Simulation summary

formula; space group; system; theory; result
AuCu3-type LaSn3; -; +2.25% uniaxial strain along [001], other dimensions held; GGA-PBEsol; "nearest-neighbor distance averaged over all atoms 3.346 angstrom; minimum first-shell distance around Sn 3.346 angstrom; largest Sn–ligand distance in the first coordination shell 3.384 angstrom"
TaWAl4; Cmmm, #65; on the lattice of TaWSi4; GGA-PBEsol; "nearest-neighbor distance averaged over all atoms 2.626 angstrom; mean distance d_avg of the 10 nearest atoms from the Al site 2.650 angstrom"
HfNb2N3; I4/mmm, #139; +1.5% biaxial strain in the (110) plane, other dimensions held; r2SCAN meta-GGA; "nearest-neighbor distance averaged over all atoms 2.204 angstrom; minimum first-shell distance around N 2.188 angstrom; largest N–ligand distance in the first coordination shell 2.481 angstrom"
Li4Fe3NiO8; R-3m, #166; -3.6% biaxial strain in the (0001) plane, other dimensions held; GGA-PBEsol; "nearest-neighbor distance averaged over all atoms 1.927 angstrom; minimum first-shell distance around Ni 1.941 angstrom; largest Ni–ligand distance in the first coordination shell 1.941 angstrom"
Li2MgZrO4; I-4m2, #119; +1.6% uniaxial strain along [001], other dimensions held; r2SCAN meta-GGA; "nearest-neighbor distance averaged over all atoms 2.098 angstrom; minimum first-shell distance around Li 2.109 angstrom; largest Li–ligand distance in the first coordination shell 2.413 angstrom"
ordered Ge0.9375Si0.0625; P3m1, #156; +2.4% biaxial strain in the (0001) plane, other dimensions held; GGA-PBE; "nearest-neighbor distance averaged over all atoms 2.514 angstrom; minimum first-shell distance around Si 2.473 angstrom; largest Si–ligand distance in the first coordination shell 2.517 angstrom"
NbMoS3Se; -; isolated sheet, +1.5% uniaxial strain along a shortest lattice vector, other dimensions held; GGA-PBE; "nearest-neighbor distance averaged over all atoms 2.454 angstrom; thickness excluding van der Waals radii 3.251 angstrom; minimum first-shell distance around Nb 2.468 angstrom; largest Nb–ligand distance in the first coordination shell 2.622 angstrom"
TaNbCN; R3m, #160; +6.75% shear strain between [1-100] and [0001]; GGA-PBE; "nearest-neighbor distance averaged over all atoms 2.158 angstrom; minimum first-shell distance around Nb 2.165 angstrom; largest Nb–ligand distance in the first coordination shell 2.414 angstrom"
VMoH; Cm; on the lattice of TiMoH; GGA-PBEsol; "nearest-neighbor distance averaged over all atoms 1.886 angstrom; mean first-shell distance ⟨R⟩ for the V site 1.863 angstrom"
ZrTiO4; Pmn21; +4.5% shear strain between [100] and [010]; GGA-PBEsol; "nearest-neighbor distance averaged over all atoms 1.884 angstrom; minimum first-shell distance around O 1.791 angstrom; largest O–ligand distance in the first coordination shell 2.112 angstrom"
Al2SbAs; P3m1; on the lattice of Ga2SbAs; GGA-PBE; "nearest-neighbor distance averaged over all atoms 2.551 angstrom; mean distance d_avg of the 4 nearest atoms from the Al site 2.598 angstrom"
YScAlN3; P3m1, #156; on the lattice of YScGaN3; GGA-PBE; "nearest-neighbor distance averaged over all atoms 2.259 angstrom; mean distance d_avg of the 6 nearest atoms from the Al site 2.200 angstrom"
Au2In3Sb; R3m, #160; -2.25% biaxial strain in the (0001) plane, other dimensions held; GGA-PBEsol; "nearest-neighbor distance averaged over all atoms 2.794 angstrom; minimum first-shell distance around Sb 2.822 angstrom; largest Sb–ligand distance in the first coordination shell 2.837 angstrom"
Ag2Cu3NiSn2; Pm, #6; -3.6% biaxial strain in the (001) plane, other dimensions held; GGA-PBE; "nearest-neighbor distance averaged over all atoms 2.608 angstrom; minimum first-shell distance around Cu 2.543 angstrom; largest Cu–ligand distance in the first coordination shell 3.122 angstrom"
Sr2RuSnO6; C2/m; +4.5% shear strain between [010] and [001]; GGA-PBEsol; "nearest-neighbor distance averaged over all atoms 2.094 angstrom; minimum first-shell distance around Sn 2.036 angstrom; largest Sn–ligand distance in the first coordination shell 2.099 angstrom"
TaTiRu3Co3; P4mm, #99; -3% biaxial strain in the (001) plane, other dimensions held; r2SCAN meta-GGA; "nearest-neighbor distance averaged over all atoms 2.518 angstrom; minimum first-shell distance around Co 2.493 angstrom; largest Co–ligand distance in the first coordination shell 2.638 angstrom"
WSeTe; P6_3mc, #186; -2.25% biaxial strain in the (0001) plane, other dimensions held; PBE+D3(BJ); "nearest-neighbor distance averaged over all atoms 2.588 angstrom; minimum first-shell distance around Te 2.707 angstrom; largest Te–ligand distance in the first coordination shell 2.707 angstrom"
RhNi2Cu2Al5; Cm, #8; +3% shear strain between [001] and [010]; GGA-PBEsol; "nearest-neighbor distance averaged over all atoms 2.418 angstrom; minimum first-shell distance around Rh 2.438 angstrom; largest Rh–ligand distance in the first coordination shell 2.879 angstrom"
Mg5CdO6; Cm; on the lattice of Mg5ZnO6; GGA-PBEsol; "nearest-neighbor distance averaged over all atoms 1.992 angstrom; mean distance d_avg of the 5 nearest atoms from the Cd site 2.165 angstrom"
NbPtSSe3; P3m1, #156; on the lattice of VPtSSe3; PBE+D3(BJ); "nearest-neighbor distance averaged over all atoms 2.512 angstrom; mean distance d_avg of the 6 nearest atoms from the Nb site 2.563 angstrom"
ordered HfSe0.75S1.25; -; isolated sheet, -1.2% biaxial strain in its plane; GGA-PBEsol; "nearest-neighbor distance averaged over all atoms 2.551 angstrom; thickness excluding van der Waals radii 3.284 angstrom; minimum first-shell distance around Se 2.643 angstrom; largest Se–ligand distance in the first coordination shell 2.656 angstrom"
C; -; isolated sheet, -1.5% uniaxial strain along a shortest lattice vector; GGA-PBE; "nearest-neighbor distance averaged over all atoms 1.410 angstrom; thickness excluding van der Waals radii 0.000 angstrom; minimum first-shell distance around C 1.410 angstrom; largest C–ligand distance in the first coordination shell 1.423 angstrom; lateral strain ε_lat (in-plane) 0.274 %"
Pb2HfTiO6; P4mm; +2% biaxial strain in the (001) plane, other dimensions held; GGA-PBEsol; "nearest-neighbor distance averaged over all atoms 2.056 angstrom; minimum first-shell distance around Ti 1.749 angstrom; largest Ti–ligand distance in the first coordination shell 2.001 angstrom"
CuGaCd; Pmmm, #47; -2.25% biaxial strain in the (001) plane, other dimensions held; GGA-PBEsol; "nearest-neighbor distance averaged over all atoms 2.509 angstrom; minimum first-shell distance around Cu 2.428 angstrom; largest Cu–ligand distance in the first coordination shell 2.711 angstrom"
TiSiO4; P2_1, #4; on the lattice of GeSiO4; GGA-PBEsol; "nearest-neighbor distance averaged over all atoms 1.685 angstrom; mean distance d_avg of the 4 nearest atoms from the Ti site 1.806 angstrom"
LuNbO4; P-4m2, #115; on the lattice of VNbO4; GGA-PBE; "nearest-neighbor distance averaged over all atoms 2.052 angstrom; mean distance d_avg of the 4 nearest atoms from the Lu site 2.113 angstrom"
ZnGeN2; R3m, #160; on the lattice of ZnSiN2; GGA-PBE; "nearest-neighbor distance averaged over all atoms 1.840 angstrom; mean first-shell distance ⟨R⟩ for the Ge site 1.756 angstrom"
Zr2W2C3; R3m, #160; +1% biaxial strain in the (0001) plane, other dimensions held; r2SCAN meta-GGA; "nearest-neighbor distance averaged over all atoms 2.206 angstrom; minimum first-shell distance around W 2.118 angstrom; largest W–ligand distance in the first coordination shell 2.148 angstrom"
Y2Sc3N5; R-3m; -3% uniaxial strain along [0001], other dimensions held; GGA-PBEsol; "nearest-neighbor distance averaged over all atoms 2.275 angstrom; minimum first-shell distance around N 2.255 angstrom; largest N–ligand distance in the first coordination shell 2.348 angstrom"
AgCu3Co2Bi2; R3m, #160; on the lattice of AgCu3Co2Sn2; GGA-PBEsol; "nearest-neighbor distance averaged over all atoms 2.555 angstrom; mean first-shell distance ⟨R⟩ for the Bi site 2.726 angstrom"
ZnIn2; I4/mcm, #140; +2.4% uniaxial strain along [001], other dimensions held; GGA-PBE; "nearest-neighbor distance averaged over all atoms 2.960 angstrom; minimum first-shell distance around In 3.012 angstrom; largest In–ligand distance in the first coordination shell 3.751 angstrom"
InSbSe2Te; -; isolated sheet, on the lattice of BiSbSe2Te; GGA-PBE; "nearest-neighbor distance averaged over all atoms 2.856 angstrom; thickness excluding van der Waals radii 6.752 angstrom; mean distance d_avg of the 3 nearest atoms from the In site 2.735 angstrom"